Crystal; Case; Functional; Minimum bond length from adsorbed-species hydrogen to surface cobalt [Å]; Minimum bond length from adsorbed-species hydrogen to surface silicon [Å]
additional H adatom on Co/Si-terminated CoSi(100) already covered with 15.4 H per nm²; in-plane cell area 1.17 nm²; rev-vdW-DF2; 1.70; 1.90